{"compound": "Cl/Al(111) at a coverage of 1.2 atoms/nm²", "system": "recoil ejection of AlCl from the surface, kick along the outward normal to the group fragment of 1 Al and 1 Cl as a whole, which has 6 Al-Al bonds to the surface and whose Al lies 2.18 Å below the highest atom, 0.83 nm² cell at 0 K", "method": "r2SCAN molecular dynamics", "remark": "not checked against measurements", "outward kinetic energy left to the fragment of 1 Al and 1 Cl once it has escaped (estimated after a recoil of 2.819 eV) [eV]": 0.03, "outward kinetic energy left to the fragment of 1 Al and 1 Cl once it has escaped (estimated after a recoil of 2.974 eV) [eV]": 0.19, "outward kinetic energy left to the fragment of 1 Al and 1 Cl once it has escaped (estimated after a recoil of 3.701 eV) [eV]": 0.96}